Simulation summary

[hybrid DFT (HSE06)] CsKTeSe (P3m1), +2.4% uniaxial strain along [11-20], other dimensions held: theoretical bandgap energy = 1.5 eV
[hybrid DFT (HSE06)] HfVO4 (C2/m), under biaxial strain of +2.4% in the (001) plane: theoretical bandgap energy = 3.2 eV
[DFT (LDA)] quaternary Heusler CrFeCoGe (F-43m), +1.6% biaxial strain in (001), no Poisson relaxation: theoretical bandgap energy = 0.0 eV
[hybrid DFT (HSE06)] PbO2 (Pnma), uniaxially strained by +3% along [010], zero transverse strain (remark: doubtful): theoretical bandgap energy = 0.3 eV; vs experimental value: unstrained PbO2 (β, P42/mnm): optical gap = 1.7 eV
[SCAN] Cs3TlF4 (R3m): theoretical bandgap energy = 4.4 eV
[DFT (r2SCAN)] Lu3ScSb4 (Pm-3m), -3% [111] uniaxial strain: theoretical bandgap energy = 0.0 eV
[HSE03] YTiPt6 (P4/mmm), +2.25% [110]/[001] shear strain: theoretical bandgap energy = 0.0 eV
[DFT (LDA)] AuGeSb (F-43m): theoretical bandgap energy = 0.0 eV